Computed values

Compound; Case; Functional; Remark; BE(C 1s) relative to E_vac of the surface prior to adsorption (single-line experimental calibration) [eV]
α-cristobalite SiO2(101) with 4.9 single silanols per nm²; "C atom (in C12H34HfN4; bonded to 3 H and N; C-N 1.45 Å) of reacted Hf(NEtMe)4 (turned into C12H34HfN4 (with H2 from the slab, on O)), coverage 0.61 per nm²"; r2SCAN ΔSCF on r2SCAN+rVV10 geometries; "its lab check passed, but had no case like this; other products may be lower"; 292.11